Computed values

With r²SCAN+rVV10, we obtain for polar orthorhombic (Pca21) HfO2 with Ca on 6.25% of the cation sites and compensating vacancies on 3.12% of the O sites (stress-free, one quasi-random Hf30Ca2O62 cell, uniform polarization reversal with the polar and spacer layers swapping roles) (remark: not checked against measurements) a ferroelectric switching barrier of 67.6 meV per formula unit, a reaction energy of polarization switching, E_final − E_initial, without dopant rearrangement of 44.2 meV per formula unit and a spontaneous polarization Ps (half the switched charge along c) of 46.8 μC/cm².
With HSE06 on r²SCAN+rVV10 geometries, we obtain for wurtzite ZnO with Mg on 25% of the cation sites (stress-free, one quasi-random Zn36Mg12O48 cell, uniform polarization reversal through the layered hexagonal structure) (remark: not checked against measurements) a ferroelectric switching barrier of 84.4 meV per formula unit.